First-principles data

Crystal	Symmetry	System	Functional	Remark	Result
ordered W₀.₂₅Mo₀.₇₅Se₁.₂₅Te₀.₇₅	Pm	W_Te⁰ defect (site 3 of 3), 24-atom cell	LDA	doubtful: the moment doesn't fit the electron count, so bands are partly filled on this k-mesh	total magnetization of the cell 0.692 μB; maximum local spin moment 0.259 μB
Al₂GaPAs₂ (001) surface	Immm	17.0 Å film	optB88-vdW	-	near-Fermi-level density of states (DOS, window half-width ≈ 0.2 eV) 0.398 states/eV per atom
NiAl5	P-3m1	(10-10) surface, 9.8 Å film	PBEsol	-	near-Fermi-level density of states (DOS, window half-width ≈ 0.2 eV) 0.463 states/eV per atom
Rh₄Zr₃Mg (112̄0) surface	R3̄m	11.4 Å film	vdW-DF-cx	-	work function Φ 3.67 eV
ReTa₂S₅Se	Cm	-	rVV10	-	near-Fermi-level density of states (DOS, window half-width ≈ 0.4 eV) 0.430 states/eV per atom
NbFrF₆	R3̄	-	r²SCAN	-	formation energy -3.42 eV/atom
Zr₂MgAs₂ (100) surface	P4/mbm	14.6 Å film	LDA	-	near-Fermi-level density of states (DOS, window half-width ≈ 0.2 eV) 0.791 states/eV per atom
TlCdAsBr6	P312	-	r2SCAN+SOC	doubtful: it includes the strain energy of another functional's geometry	formation energy -0.86 eV/atom
Au3In2Bi	Cmcm	(010) surface, 11.5 Å film	PBEsol	-	work function Φ 4.09 eV
PtTeSe₄	P1̄	atomically thin sheet, 2 layers	TM	doubtful	electron effective mass m* 0.46 m₀
ordered PtSe₀.₅S₀.₅	P4₂	-	PBEsol	-	formation energy -0.33 eV/atom
Al₃PtRu₂ (100) surface	Cmmm	8.4 Å film	LDA	-	work function Φ 5.10 eV
CoPt4Ni4	I4/mmm	(100) surface, 4.0 Å film	r²SCAN	-	surface energy γ 2.19 J m-2
wolframite-type VInO₄	P2/c	Nb_V defect, 1 in 4	LAK	doubtful: it includes the strain energy of another functional's geometry	substitutional energy -1.08 eV
ordered Zr₀.₇₅Ti₀.₂₅Se₂	R3̄m	atomically thin sheet, 2 layers	rVV10	doubtful: the gap is so narrow that the bands may be crossed or inverted	calculated energy band gap 0.05 eV
K2Pb2O3	I213	neutral K vacancy, 28-atom cell	r2SCAN+rVV10	doubtful	total magnetization of the cell 0.481 μB; maximum local spin moment 0.047 μB
Li6CuB4O10	P1	neutral O vacancy (site 9 of 10), 42-atom cell	PBEsol	doubtful: the moment doesn't fit the electron count, so bands are partly filled on this k-mesh	calculated widest gap in the density of states around E_F 1.903 eV; calculated energy of the lowest unoccupied state relative to the highest occupied state 0.000 eV
RbNaSe	P4/nmm	(100) surface, 7.2 Å film	HSE06	-	ionization potential 4.27 eV
Ni₃Pt₄TiSi₈	Pm	-	optPBE-vdW	-	near-Fermi-level density of states (DOS, window half-width ≈ 0.4 eV) 0.422 states/eV per atom
KNaZnSe2	-	(001) film, about 8 Å thick (on the ordered crystal's own axes), with Te for the outermost Se	PBEsol	-	average distance from each atom to its closest neighbor 2.696 angstrom; thickness between the outermost atoms 7.028 angstrom; distance from a substituted site to the nearest host atom in the film 2.482 angstrom
SnSeTe	Pnma	(110) surface, 7.8 Å film	PBEsol	-	average distance from each atom to its closest neighbor 2.715 angstrom; z_max − z_min of the slab's atomic positions 7.063 angstrom; minimum interatomic distance 2.622 angstrom
ZrHf₂CN₂ (100) surface	Immm	9.7 Å film	HSE06	-	near-Fermi-level density of states (DOS, window half-width ≈ 0.2 eV) 0.284 states/eV per atom
Sc3Co2Pd	P4/mmm	(110) surface, 8.9 Å film	r2SCAN+rVV10	-	work function Φ 4.04 eV
Cu₉Ag	Cmmm	V_Cu⁰ defect (site 3 of 5), 50-atom cell, Cu-rich	HSE06	doubtful: it includes the strain energy of another functional's geometry	energy of formation 0.87 eV